{"compound": "(100)-oriented monoclinic Nb2W8Mo surface", "space_group": "No. 12", "system": "film thickness 15.6 Å", "method": "DFT-r2SCAN", "γ_surf [J m-2]": 3.5}
{"compound": "Pb2SeO4F2", "space_group": "C2/c", "system": "(110) surface, 8.7 Å film", "method": "DFT-r2SCAN", "γ_surf [J m-2]": 0.3}
{"compound": "(100)-oriented tetragonal CoPtCu2 surface", "space_group": "No. 139", "system": "film thickness 5.5 Å", "method": "EAM (force field)", "γ_surf [J m-2]": 2.2}
{"compound": "(11-20)-oriented rhombohedral FePt3Ni3 surface", "space_group": "No. 160", "system": "film thickness 4.0 Å", "method": "DFT-r2SCAN", "γ_surf [J m-2]": 2.1}
{"compound": "Ca3Ag2", "space_group": "P4/mbm", "system": "(100) surface, 16.0 Å film", "method": "vdW-DF-cx", "remark": "doubtful: it includes the strain energy of another functional's geometry", "γ_surf [J m-2]": 0.8}
{"compound": "(101)-oriented tetragonal Zr5AlPb2 surface", "space_group": "No. 140", "system": "film thickness 9.9 Å", "method": "MACE-MPA-0 (machine-learned potential)", "γ_surf [J m-2]": 1.4}
{"compound": "(100)-oriented orthorhombic Y3ZnN surface", "space_group": "No. 63", "system": "film thickness 7.0 Å", "method": "DFT-PBEsol", "γ_surf [J m-2]": 1.2}
{"compound": "InAlPSb", "space_group": "P21/m", "system": "(001) surface, 9.7 Å film", "method": "PET-OMAD-S (machine-learned potential)", "γ_surf [J m-2]": 0.3}
{"compound": "(110)-oriented monoclinic Y8IrZn2 surface", "space_group": "No. 12", "system": "film thickness 9.6 Å", "method": "DFT-HSE06", "remark": "doubtful: it includes the strain energy of another functional's geometry", "γ_surf [J m-2]": 1.0}
{"compound": "(110)-oriented tetragonal IrCo2Al surface", "space_group": "No. 123", "system": "film thickness 9.2 Å", "method": "DFT-r2SCAN", "γ_surf [J m-2]": 1.8}
{"compound": "(100)-oriented tetragonal HfGeO4 surface", "space_group": "No. 125", "system": "film thickness 10.2 Å", "method": "DFT-HSE06", "γ_surf [J m-2]": 1.0}
{"compound": "powellite (CaMoO4)", "system": "(101)-oriented surface, film thickness 9.5 Å", "method": "DFT-HSE06", "γ_surf [J m-2]": 0.5}